Within LDA, CsKGeF6 (P3m1) (remark: doubtful: it relaxed to a cell whose proportions differ from the given one's by over 8%) is found to have an energy of mixing from K2GeF6 and Cs2GeF6 in the P-3 structure of 23.77 meV/atom.